| formula | symmetry | method | remark | electron band mass [m_0] |
|---|---|---|---|---|
| Na2YSbTe4 | P2/m | r²SCAN | doubtful | 0.21 |
| monoclinic lithium hexafluoroarsenate | C2/m | r²SCAN | - | 1.15 |